monoclinic La2MoO6 (P21/c, no. 14), at a temperature of 300 K; r2SCAN; median free path of the heat carriers: 21 nm; median v_g of heat-carrying phonons: 2.2 km/s; κ-weighted median phonon relaxation time: 7.2 ps
hexagonal Gd3CuSiS7 (P63, no. 173), at a temperature of 300 K; r2SCAN; median free path of the heat carriers: 52 nm; median v_g of heat-carrying phonons: 2.4 km/s; κ-weighted median phonon relaxation time: 19 ps
CaZn(CO3)2 (R-3), at 300 K; r2SCAN; median free path of the heat carriers: 15 nm; median v_g of heat-carrying phonons: 3.4 km/s; κ-weighted median phonon relaxation time: 3.6 ps
Rb2NaAl3F12 (P21/m), at 300 K; r2SCAN; median free path of the heat carriers: 1.9 nm; median v_g of heat-carrying phonons: 2.3 km/s; κ-weighted median phonon relaxation time: 0.80 ps
cubic Ga3AlN4 (P-43m, no. 215), at a temperature of 600 K; r2SCAN; median free path of the heat carriers: 120 nm; median v_g of heat-carrying phonons: 4.3 km/s; κ-weighted median phonon relaxation time: 26 ps
orthorhombic KBaMnO4 (Pnma, no. 62), at a temperature of 300 K; r2SCAN+U; median free path of the heat carriers: 3.6 nm; median v_g of heat-carrying phonons: 2.1 km/s; κ-weighted median phonon relaxation time: 1.9 ps
tetragonal MgHgSn2As4 (I-4, no. 82), at a temperature of 300 K; r2SCAN+rVV10; median free path of the heat carriers: 72 nm; median v_g of heat-carrying phonons: 1.6 km/s; κ-weighted median phonon relaxation time: 45 ps
MgZnTe2 (I-42d), at 300 K; r2SCAN+rVV10; median free path of the heat carriers: 370 nm; median v_g of heat-carrying phonons: 2.0 km/s; κ-weighted median phonon relaxation time: 170 ps
hexagonal CsYbSe2 (P63/mmc, no. 194), at a temperature of 300 K; r2SCAN+rVV10; median free path of the heat carriers: 26 nm; median v_g of heat-carrying phonons: 1.5 km/s; κ-weighted median phonon relaxation time: 18 ps
Ruddlesden-Popper bilayer calcium ruthenate, at a temperature of 600 K; r2SCAN; median free path of the heat carriers: 17 nm; median v_g of heat-carrying phonons: 3.4 km/s; κ-weighted median phonon relaxation time: 4.0 ps
cubic calcium scandate (Fd-3m, no. 227), at a temperature of 300 K; r2SCAN; median free path of the heat carriers: 62 nm; median v_g of heat-carrying phonons: 4.1 km/s; κ-weighted median phonon relaxation time: 12 ps
Au3SnP7 (P21/m), at 300 K; r2SCAN; median free path of the heat carriers: 41 nm; median v_g of heat-carrying phonons: 2.2 km/s; κ-weighted median phonon relaxation time: 15 ps
monoclinic SrVO(PO4) (C2/c, no. 15), at a temperature of 300 K; r2SCAN+U; median free path of the heat carriers: 9.2 nm; median v_g of heat-carrying phonons: 3.0 km/s; κ-weighted median phonon relaxation time: 3.2 ps
tetragonal Ba2ZrSe2S2 (I4/mmm, no. 139), at a temperature of 300 K; r2SCAN+rVV10; median free path of the heat carriers: 7.1 nm; median v_g of heat-carrying phonons: 2.8 km/s; κ-weighted median phonon relaxation time: 2.0 ps
orthorhombic strontium zinc oxide (Pnma, no. 62), at a temperature of 300 K; r2SCAN; median free path of the heat carriers: 25 nm; median v_g of heat-carrying phonons: 2.8 km/s; κ-weighted median phonon relaxation time: 7.3 ps
Na2Mn3Cl8 (R-3m), at 300 K; r2SCAN+U; median free path of the heat carriers: 13 nm; median v_g of heat-carrying phonons: 2.2 km/s; κ-weighted median phonon relaxation time: 5.6 ps